Calculated properties

Compound & Symmetry & System & Method & Remark & Result \\
\hline
BaSn$_{2}$F$_{6}$ & C2/c & holes in the valence band & r²SCAN + SOC & - & Seebeck coefficient at 300 K and a carrier concentration of 1e+18 cm⁻³ 690 μV K⁻¹; Seebeck coefficient at 300 K and a carrier concentration of 1e+19 cm⁻³ 492 μV K⁻¹; Seebeck coefficient at 300 K and a carrier concentration of 1e+20 cm⁻³ 295 μV K⁻¹; Seebeck coefficient at 300 K and a carrier concentration of 1e+21 cm⁻³ 113 μV K⁻¹ \\
Sr2MgBiP & Cmc2_1 & valence-band holes & r²SCAN + SOC & The undoped crystal's own electrons and holes change the coefficient by 10 μV/K or more up to 10¹⁸ per cm³ at 900 K, and the second set's often at heavier doping and lower temperature too. Those values hang on the gap, and on giving electrons and holes the same relaxation time. r2SCAN usually makes a gap too narrow. HSE06 gives these bands a gap of 0.95 eV & Seebeck coefficient at 300 K and a carrier concentration of 1e+18 cm⁻³ 338 μV K⁻¹; Seebeck coefficient at 300 K and a carrier concentration of 1e+19 cm⁻³ 162 μV K⁻¹; Seebeck coefficient at 300 K and a carrier concentration of 1e+20 cm⁻³ 64 μV K⁻¹; Seebeck coefficient at 300 K and a carrier concentration of 1e+21 cm⁻³ 26 μV K⁻¹ \\
Ba$_{2}$CdB$_{6}$O$_{12}$ & R$\bar{3}$ & free carriers (electrons) & r²SCAN + SOC & - & Seebeck coefficient at 300 K and a carrier concentration of 1e+18 cm⁻³ -419 μV K⁻¹; Seebeck coefficient at 300 K and a carrier concentration of 1e+19 cm⁻³ -227 μV K⁻¹; Seebeck coefficient at 300 K and a carrier concentration of 1e+20 cm⁻³ -77 μV K⁻¹ \\
α-Si$_{3}$N$_{4}$ & - & free carriers (electrons) & r²SCAN + SOC & - & Seebeck coefficient at 300 K and a carrier concentration of 1e+18 cm⁻³ -527 μV K⁻¹; Seebeck coefficient at 300 K and a carrier concentration of 1e+19 cm⁻³ -331 μV K⁻¹; Seebeck coefficient at 300 K and a carrier concentration of 1e+20 cm⁻³ -150 μV K⁻¹; Seebeck coefficient at 300 K and a carrier concentration of 1e+21 cm⁻³ -53 μV K⁻¹ \\
Rb$_{2}$Hg$_{2}$PdCl$_{8}$ & C2/m & holes in the valence band & r²SCAN + SOC & The holes are so heavy that they may hop rather than move in bands, which the calculation assumes & Seebeck coefficient at 300 K and a carrier concentration of 1e+18 cm⁻³ 712 μV K⁻¹; Seebeck coefficient at 300 K and a carrier concentration of 1e+19 cm⁻³ 514 μV K⁻¹; Seebeck coefficient at 300 K and a carrier concentration of 1e+20 cm⁻³ 315 μV K⁻¹; Seebeck coefficient at 300 K and a carrier concentration of 1e+21 cm⁻³ 108 μV K⁻¹ \\
pyrite-type PtP2 & Pa-3 & holes & HSE06 + SOC & - & Seebeck coefficient at 300 K and a carrier concentration of 1e+18 cm⁻³ 533 μV K⁻¹; Seebeck coefficient at 300 K and a carrier concentration of 1e+19 cm⁻³ 336 μV K⁻¹; Seebeck coefficient at 300 K and a carrier concentration of 1e+20 cm⁻³ 153 μV K⁻¹; Seebeck coefficient at 300 K and a carrier concentration of 1e+21 cm⁻³ 42 μV K⁻¹ \\
RhAsO4 & I41md & electrons & r²SCAN + SOC & The undoped crystal's own electrons and holes change the coefficient by 10 μV/K or more up to 10¹⁸ per cm³ at 300 K, up to 10¹⁹ at 600 K and up to 10²⁰ at 900 K, and the second set's often at heavier doping and lower temperature too. Those values hang on the gap, and on giving electrons and holes the same relaxation time. r2SCAN usually makes a gap too narrow. HSE06 gives these bands a gap of 1.50 eV & Seebeck coefficient at 300 K and a carrier concentration of 1e+18 cm⁻³ -406 μV K⁻¹; Seebeck coefficient at 300 K and a carrier concentration of 1e+19 cm⁻³ -261 μV K⁻¹; Seebeck coefficient at 300 K and a carrier concentration of 1e+20 cm⁻³ -96 μV K⁻¹; Seebeck coefficient at 300 K and a carrier concentration of 1e+21 cm⁻³ -22 μV K⁻¹ \\
Zr3AlC2 MAX phase & P63/mmc & holes & r²SCAN + SOC & The undoped crystal's own electrons and holes change the coefficient by 10 μV/K or more up to 10²¹ per cm³ at 300 K, up to 10²¹ at 600 K and up to 10²¹ at 900 K, and the second set's often at heavier doping and lower temperature too. Those values hang on the overlap, and on giving electrons and holes the same relaxation time. r2SCAN can close a real gap. HSE06 gives these bands no gap & Seebeck coefficient at 300 K and a carrier concentration of 1e+18 cm⁻³ 7 μV K⁻¹; Seebeck coefficient at 300 K and a carrier concentration of 1e+19 cm⁻³ 7 μV K⁻¹; Seebeck coefficient at 300 K and a carrier concentration of 1e+20 cm⁻³ 7 μV K⁻¹; Seebeck coefficient at 300 K and a carrier concentration of 1e+21 cm⁻³ 8 μV K⁻¹ \\
CuAlTe$_{2}$ & Pm & free carriers (electrons) & HSE06 + SOC & - & Seebeck coefficient at 300 K and a carrier concentration of 1e+18 cm⁻³ -438 μV K⁻¹; Seebeck coefficient at 300 K and a carrier concentration of 1e+19 cm⁻³ -248 μV K⁻¹; Seebeck coefficient at 300 K and a carrier concentration of 1e+20 cm⁻³ -97 μV K⁻¹; Seebeck coefficient at 300 K and a carrier concentration of 1e+21 cm⁻³ -36 μV K⁻¹ \\
Ga2O3 & Pbcn & electrons & HSE06 + SOC & - & Seebeck coefficient at 300 K and a carrier concentration of 1e+18 cm⁻³ -315 μV K⁻¹; Seebeck coefficient at 300 K and a carrier concentration of 1e+19 cm⁻³ -137 μV K⁻¹; Seebeck coefficient at 300 K and a carrier concentration of 1e+20 cm⁻³ -36 μV K⁻¹ \\
RbGeBr$_{3}$ & Pna2$_{1}$ & holes in the valence band & r²SCAN + SOC & - & Seebeck coefficient at 300 K and a carrier concentration of 1e+18 cm⁻³ 352 μV K⁻¹; Seebeck coefficient at 300 K and a carrier concentration of 1e+19 cm⁻³ 168 μV K⁻¹; Seebeck coefficient at 300 K and a carrier concentration of 1e+20 cm⁻³ 51 μV K⁻¹ \\
monoclinic LaTaO4 & P21/c & holes & r²SCAN + SOC & - & Seebeck coefficient at 300 K and a carrier concentration of 1e+18 cm⁻³ 691 μV K⁻¹; Seebeck coefficient at 300 K and a carrier concentration of 1e+19 cm⁻³ 494 μV K⁻¹; Seebeck coefficient at 300 K and a carrier concentration of 1e+20 cm⁻³ 302 μV K⁻¹; Seebeck coefficient at 300 K and a carrier concentration of 1e+21 cm⁻³ 145 μV K⁻¹ \\
C$_{10}$H$_{14}$CdN$_{4}$O$_{4}$ & P$\bar{1}$ & free carriers (electrons) & r²SCAN + SOC & - & Seebeck coefficient at 300 K and a carrier concentration of 1e+18 cm⁻³ -691 μV K⁻¹; Seebeck coefficient at 300 K and a carrier concentration of 1e+19 cm⁻³ -493 μV K⁻¹; Seebeck coefficient at 300 K and a carrier concentration of 1e+20 cm⁻³ -294 μV K⁻¹; Seebeck coefficient at 300 K and a carrier concentration of 1e+21 cm⁻³ -98 μV K⁻¹ \\
KNaTeO3·3H2O & P31c & free holes & r²SCAN + SOC & - & Seebeck coefficient at 300 K and a carrier concentration of 1e+18 cm⁻³ 745 μV K⁻¹; Seebeck coefficient at 300 K and a carrier concentration of 1e+19 cm⁻³ 547 μV K⁻¹; Seebeck coefficient at 300 K and a carrier concentration of 1e+20 cm⁻³ 348 μV K⁻¹; Seebeck coefficient at 300 K and a carrier concentration of 1e+21 cm⁻³ 146 μV K⁻¹ \\
CoPS & Pbca & holes & r²SCAN + SOC & The undoped crystal's own electrons and holes change the coefficient by 10 μV/K or more up to 10¹⁸ per cm³ at 900 K, and the second set's often at heavier doping and lower temperature too. Those values hang on the gap, and on giving electrons and holes the same relaxation time. r2SCAN usually makes a gap too narrow. HSE06 gives these bands a gap of 1.88 eV & Seebeck coefficient at 300 K and a carrier concentration of 1e+18 cm⁻³ 543 μV K⁻¹; Seebeck coefficient at 300 K and a carrier concentration of 1e+19 cm⁻³ 346 μV K⁻¹; Seebeck coefficient at 300 K and a carrier concentration of 1e+20 cm⁻³ 163 μV K⁻¹; Seebeck coefficient at 300 K and a carrier concentration of 1e+21 cm⁻³ 58 μV K⁻¹ \\
Cu$_{2}$ZnSiSe$_{2}$S$_{2}$ & C2 & holes in the valence band & r²SCAN + SOC & - & Seebeck coefficient at 300 K and a carrier concentration of 1e+18 cm⁻³ 566 μV K⁻¹; Seebeck coefficient at 300 K and a carrier concentration of 1e+19 cm⁻³ 370 μV K⁻¹; Seebeck coefficient at 300 K and a carrier concentration of 1e+20 cm⁻³ 188 μV K⁻¹; Seebeck coefficient at 300 K and a carrier concentration of 1e+21 cm⁻³ 91 μV K⁻¹ \\
K$_{2}$NaTlF$_{6}$ & Fm$\bar{3}$m & free carriers (electrons) & HSE06 + SOC & - & Seebeck coefficient at 300 K and a carrier concentration of 1e+18 cm⁻³ -451 μV K⁻¹; Seebeck coefficient at 300 K and a carrier concentration of 1e+19 cm⁻³ -257 μV K⁻¹; Seebeck coefficient at 300 K and a carrier concentration of 1e+20 cm⁻³ -95 μV K⁻¹; Seebeck coefficient at 300 K and a carrier concentration of 1e+21 cm⁻³ -23 μV K⁻¹ \\
TiRuRhGa & F-43m & holes & r²SCAN + SOC & The undoped crystal's own electrons and holes change the coefficient by 10 μV/K or more up to 10²⁰ per cm³ at 300 K, up to 10²⁰ at 600 K and up to 10²⁰ at 900 K, and the second set's often at heavier doping and lower temperature too. Those values, of which some even have their sign reversed, hang on the overlap, and on giving electrons and holes the same relaxation time. HSE06 gives these bands a gap of 0.09 eV & Seebeck coefficient at 300 K and a carrier concentration of 1e+18 cm⁻³ -39 μV K⁻¹; Seebeck coefficient at 300 K and a carrier concentration of 1e+19 cm⁻³ -36 μV K⁻¹; Seebeck coefficient at 300 K and a carrier concentration of 1e+20 cm⁻³ -8 μV K⁻¹; Seebeck coefficient at 300 K and a carrier concentration of 1e+21 cm⁻³ 20 μV K⁻¹ \\
CaB$_{2}$C$_{2}$ & I4/mcm & free carriers (electrons) & HSE06 + SOC & - & Seebeck coefficient at 300 K and a carrier concentration of 1e+18 cm⁻³ -496 μV K⁻¹; Seebeck coefficient at 300 K and a carrier concentration of 1e+19 cm⁻³ -300 μV K⁻¹; Seebeck coefficient at 300 K and a carrier concentration of 1e+20 cm⁻³ -127 μV K⁻¹; Seebeck coefficient at 300 K and a carrier concentration of 1e+21 cm⁻³ -36 μV K⁻¹ \\
Ta$_{2}$Mo$_{2}$O$_{11}$ & R$\bar{3}$m & free carriers (electrons) & r²SCAN + SOC & - & Seebeck coefficient at 300 K and a carrier concentration of 1e+18 cm⁻³ -467 μV K⁻¹; Seebeck coefficient at 300 K and a carrier concentration of 1e+19 cm⁻³ -273 μV K⁻¹; Seebeck coefficient at 300 K and a carrier concentration of 1e+20 cm⁻³ -110 μV K⁻¹; Seebeck coefficient at 300 K and a carrier concentration of 1e+21 cm⁻³ -39 μV K⁻¹ \\
Zn$_{3}$(AsO$_{4}$)$_{2}$ & P2$_{1}$/c & holes in the valence band & HSE06 + SOC & - & Seebeck coefficient at 300 K and a carrier concentration of 1e+18 cm⁻³ 612 μV K⁻¹; Seebeck coefficient at 300 K and a carrier concentration of 1e+19 cm⁻³ 414 μV K⁻¹; Seebeck coefficient at 300 K and a carrier concentration of 1e+20 cm⁻³ 223 μV K⁻¹; Seebeck coefficient at 300 K and a carrier concentration of 1e+21 cm⁻³ 78 μV K⁻¹ \\
NdAlO$_{3}$ & R$\bar{3}$c & free carriers (electrons) & r²SCAN + SOC & - & Seebeck coefficient at 300 K and a carrier concentration of 1e+18 cm⁻³ -537 μV K⁻¹; Seebeck coefficient at 300 K and a carrier concentration of 1e+19 cm⁻³ -342 μV K⁻¹; Seebeck coefficient at 300 K and a carrier concentration of 1e+20 cm⁻³ -161 μV K⁻¹; Seebeck coefficient at 300 K and a carrier concentration of 1e+21 cm⁻³ -39 μV K⁻¹ \\
cubic double perovskite Sr$_{2}$MgTeO$_{6}$ & Fm$\bar{3}$m & holes in the valence band & HSE06 + SOC & - & Seebeck coefficient at 300 K and a carrier concentration of 1e+18 cm⁻³ 713 μV K⁻¹; Seebeck coefficient at 300 K and a carrier concentration of 1e+19 cm⁻³ 515 μV K⁻¹; Seebeck coefficient at 300 K and a carrier concentration of 1e+20 cm⁻³ 320 μV K⁻¹; Seebeck coefficient at 300 K and a carrier concentration of 1e+21 cm⁻³ 144 μV K⁻¹ \\
γ-Mg$_{2}$GeO$_{4}$ & - & free carriers (electrons) & HSE06 + SOC & - & Seebeck coefficient at 300 K and a carrier concentration of 1e+18 cm⁻³ -357 μV K⁻¹; Seebeck coefficient at 300 K and a carrier concentration of 1e+19 cm⁻³ -171 μV K⁻¹; Seebeck coefficient at 300 K and a carrier concentration of 1e+20 cm⁻³ -49 μV K⁻¹ \\
Sr$_{3}$Te$_{2}$S & P$\bar{3}$m1 & free carriers (electrons) & HSE06 + SOC & - & Seebeck coefficient at 300 K and a carrier concentration of 1e+18 cm⁻³ -484 μV K⁻¹; Seebeck coefficient at 300 K and a carrier concentration of 1e+19 cm⁻³ -289 μV K⁻¹; Seebeck coefficient at 300 K and a carrier concentration of 1e+20 cm⁻³ -116 μV K⁻¹; Seebeck coefficient at 300 K and a carrier concentration of 1e+21 cm⁻³ -29 μV K⁻¹ \\
β-MgMoO4 & C2/m & holes & r²SCAN + SOC & The holes are so heavy that they may hop rather than move in bands, which the calculation assumes & Seebeck coefficient at 300 K and a carrier concentration of 1e+18 cm⁻³ 730 μV K⁻¹; Seebeck coefficient at 300 K and a carrier concentration of 1e+19 cm⁻³ 532 μV K⁻¹; Seebeck coefficient at 300 K and a carrier concentration of 1e+20 cm⁻³ 335 μV K⁻¹; Seebeck coefficient at 300 K and a carrier concentration of 1e+21 cm⁻³ 144 μV K⁻¹ \\
NaGe$_{3}$P$_{3}$ & Pmc2$_{1}$ & free carriers (electrons) & HSE06 + SOC & - & Seebeck coefficient at 300 K and a carrier concentration of 1e+18 cm⁻³ -371 μV K⁻¹; Seebeck coefficient at 300 K and a carrier concentration of 1e+19 cm⁻³ -184 μV K⁻¹; Seebeck coefficient at 300 K and a carrier concentration of 1e+20 cm⁻³ -60 μV K⁻¹; Seebeck coefficient at 300 K and a carrier concentration of 1e+21 cm⁻³ -72 μV K⁻¹ \\
tetragonal Na$_{3}$PS$_{4}$ & P$\bar{4}$2$_{1}$c & free carriers (electrons) & r²SCAN + SOC & - & Seebeck coefficient at 300 K and a carrier concentration of 1e+18 cm⁻³ -434 μV K⁻¹; Seebeck coefficient at 300 K and a carrier concentration of 1e+19 cm⁻³ -241 μV K⁻¹; Seebeck coefficient at 300 K and a carrier concentration of 1e+20 cm⁻³ -85 μV K⁻¹; Seebeck coefficient at 300 K and a carrier concentration of 1e+21 cm⁻³ -23 μV K⁻¹ \\
Ba$_{2}$Ti$_{4}$O$_{9}$F$_{2}$ & C2/m & free carriers (electrons) & r²SCAN + SOC & - & Seebeck coefficient at 300 K and a carrier concentration of 1e+18 cm⁻³ -688 μV K⁻¹; Seebeck coefficient at 300 K and a carrier concentration of 1e+19 cm⁻³ -490 μV K⁻¹; Seebeck coefficient at 300 K and a carrier concentration of 1e+20 cm⁻³ -291 μV K⁻¹; Seebeck coefficient at 300 K and a carrier concentration of 1e+21 cm⁻³ -92 μV K⁻¹ \\
HoH$_{3}$ & P$\bar{3}$c1 & free carriers (electrons) & r²SCAN + SOC & The undoped crystal's own electrons and holes change the coefficient by 10 μV/K or more up to 10¹⁹ per cm³ at 300 K, up to 10²⁰ at 600 K and up to 10²⁰ at 900 K, and the second set's often at heavier doping and lower temperature too. Those values, of which some even have their sign reversed, hang on the gap, and on giving electrons and holes the same relaxation time. r2SCAN usually makes a gap too narrow. In the DFT code and without spin-orbit coupling, HSE06 gives these bands a gap of 0.18 eV & Seebeck coefficient at 300 K and a carrier concentration of 1e+18 cm⁻³ 4 μV K⁻¹; Seebeck coefficient at 300 K and a carrier concentration of 1e+19 cm⁻³ -43 μV K⁻¹; Seebeck coefficient at 300 K and a carrier concentration of 1e+20 cm⁻³ -58 μV K⁻¹ \\
Hg3S2F2 & I213 & electrons & r²SCAN + SOC & - & Seebeck coefficient at 300 K and a carrier concentration of 1e+18 cm⁻³ -361 μV K⁻¹; Seebeck coefficient at 300 K and a carrier concentration of 1e+19 cm⁻³ -175 μV K⁻¹; Seebeck coefficient at 300 K and a carrier concentration of 1e+20 cm⁻³ -51 μV K⁻¹ \\
Ca$_{2}$HfO$_{4}$ & Pbam & holes in the valence band & HSE06 + SOC & - & Seebeck coefficient at 300 K and a carrier concentration of 1e+18 cm⁻³ 663 μV K⁻¹; Seebeck coefficient at 300 K and a carrier concentration of 1e+19 cm⁻³ 466 μV K⁻¹; Seebeck coefficient at 300 K and a carrier concentration of 1e+20 cm⁻³ 275 μV K⁻¹; Seebeck coefficient at 300 K and a carrier concentration of 1e+21 cm⁻³ 109 μV K⁻¹ \\